| Crystal | System | Functional | Remark | E(0/-1) − EV, with EV of amorphous SiO2 [eV] | Trap depth below the conduction band of amorphous SiO2, 0/-1 transition [eV] |
|---|---|---|---|---|---|
| interstitial H near the interface of SiO2 on the polar faces of 4H-SiC | 4.1 Å into the amorphous SiO2 from interface 2, the C face, (000-1), of 4H-SiC against SiO2, bonded to 1 O at charge +1, bonded to 1 Si at charge -1 | HSE06 | one site in one model; a metastable level; this method missed its lab check | 4.36 | 3.11 |
| an N vacancy near the interface of SiO2 on the polar faces of GaN | 3.9 Å into the GaN from interface 1, the Ga face, (0001), of GaN against SiO2, at a site bonded to 4 Ga | HSE06 | one site in one model; this method missed its lab check | 3.97 | 3.50 |